According to r2SCAN+rVV10, a surface Si atom (bonded to 3 Ge, and to O of the adsorbate; 3.3 Å below the adsorbate-free surface's top heavy atom) beside reacted RuO4 (split into O2Ru (on Ge and Si), O (on Ge and Si) and O (on Si)) on Cl:Si$_{0.5}$Ge$_{0.5}$(100)-(2×1) with both atoms of every dimer singly Cl-terminated (areal coverage of 0.82 per square nanometer) (remark: one random arrangement of the alloy; other products may be lower) has a shortest bond length Si-Ge of 2.36 Å, a longest bond length Si-Ge of 2.40 Å and a bond length Si-O (to the adsorbate) of 1.69 Å.